InGaZnO4 in the amorphous state, Zn atom (bonded to 3 O; to 4 O without the defect; 1.66 Å from the defect) at an O vacancy (charge 0; the missing O was bonded to 1 Ga and 3 Zn; nearest metals Zn at 1.7 Å, Zn at 1.8 Å, Ga at 1.8 Å, Zn at 2.6 Å and In at 3.4 Å); LAK on r2SCAN geometries (remark: such values missed their lab check; a learned potential made the glass); ⁶⁷Zn C_Q: 17.0 MHz